DFT results

ordered MgSe0.5Te0.5 (space group No. 122) was studied in PBEsol+D3(BJ) (remark: doubtful: it includes the strain energy of another functional's geometry), where its enthalpy of formation equals -0.97 eV atom⁻¹.